Computed values

[PBEsol (partly with r2SCAN force constants) + T-matrix and Boltzmann transport] 3C-SiC in F-43m, Ge on Si's site, neutral (remark: the same calculation in r2SCAN missed its lab check; may not be converged in the phonon mesh): κph (T = 300 K, n_def = 1 × 10¹⁷ cm⁻³) = 482 W/m-K, κ_lat(300 K) at a defect concentration of 1×10¹⁸ cm⁻³ = 471 W/m-K, phonon contribution to the thermal conductivity at room temperature with 1 × 10¹⁹ defects per cm³ = 403 W/m-K, lattice thermal conductivity at room temperature for a defect concentration of 1 × 10²⁰ cm⁻³ = 243 W/m-K, phonon thermal conductivity at room temperature and a defect density of 1 × 10²¹ cm⁻³ = 107 W/m-K
[PBEsol (partly with r2SCAN force constants) + T-matrix and Boltzmann transport] wurtzite aluminum nitride, point defect Co_Al, 1 × 10^20 defects per cm^3, each with charge -1 and 3 unpaired electrons, no scattering by free carriers, mean over crystal directions (remark: the same calculation in r2SCAN missed its lab check on dopants that give free carriers; leaves out scattering by the defect's spin or reorientation): phonon thermal conductivity at room temperature with the defect's mass mismatch but unchanged force constants = 200 W/m-K
[r2SCAN + T-matrix and Boltzmann transport] carbon in Fd-3m, cubic, point defect Cl_C, defect charge +2, spin moment 1 μB, phonon-electron scattering not included (remark: this method missed its lab check on dopants that give free carriers; leaves out scattering by the defect's spin or reorientation; rough, as it's largely extrapolated to long waves): phonon thermal conductivity at room temperature and a defect density of 1 × 10²¹ cm⁻³ = 178 W/m-K